At the r2SCAN and r2SCAN+rVV10 level, In2S3 [Cc] shows a total (electronic + ionic) dielectric constant of 10.0. In experiments on In2S3 (I41/amd), the static permittivity is 13.5.
At the r²SCAN level, LiB13C2 [Imma, no. 74] shows a total (electronic + ionic) dielectric constant of 12.9.
At the r2SCAN and r2SCAN+rVV10 level, BaSb2O4 [C2/m] shows a total (electronic + ionic) dielectric constant of 25.7.
At the r2SCAN and r2SCAN+rVV10 level, AgInGeSe4 [I-4, no. 82] shows a total (electronic + ionic) dielectric constant of 10.8.
According to r²SCAN, YMgO(BO3) [Pnma, no. 62] has a total (electronic + ionic) dielectric constant of 20.6.
At the r2SCAN and r2SCAN+rVV10 level, C10H8ClCuN2S [P-1, no. 2] shows a total (electronic + ionic) dielectric constant of 4.5.
At the r2SCAN and HSE06 level, YMg2Cr3S8 [R-3m, no. 166] shows a total (electronic + ionic) dielectric constant of 10.4.
At the r²SCAN level, CaYCuS3 [Cmcm, no. 63] shows a total (electronic + ionic) dielectric constant of 15.5.